At the r²SCAN level, ScCoCuIn [F-43m] shows a formation energy from the elements of -0.28 eV/atom.
At the r²SCAN level, Ag4PuF10 [I4/m] shows a formation energy from the elements of -2.14 eV/atom.
At the r²SCAN level, PbCd4O5 [I4/m] shows a formation energy from the elements of -1.18 eV/atom.
According to r2SCAN+rVV10, Tl2MnPa2S6 [C2/m] has a formation energy from the elements of -1.31 eV/atom.
At the r²SCAN level, TaNiPtCu [I-4m2] shows a formation energy from the elements of -0.42 eV/atom.
At the r²SCAN level, Y10Ga3Te3 [P-62m] shows a formation energy from the elements of -0.89 eV/atom.
At the r²SCAN level, Rb2BaP4O12 [I-4] shows a formation energy from the elements of -2.59 eV/atom.
At the r2SCAN+rVV10 level, Tl2Sr(SeO3)2 [C2/m] shows a formation energy from the elements of -1.42 eV/atom.
At the r²SCAN level, ZrCo6Ga5 [Cmmm] shows a formation energy from the elements of -0.24 eV/atom.
According to r²SCAN, Y2Al3Si2 [C2/m] has a formation energy from the elements of -0.57 eV/atom.
According to r2SCAN+U, Tl3Fe2PaO6 [P-3m1] has a formation energy from the elements of -1.84 eV/atom.
At the r²SCAN level, K2HgZn2H6 [P-1] shows a formation energy from the elements of -0.17 eV/atom.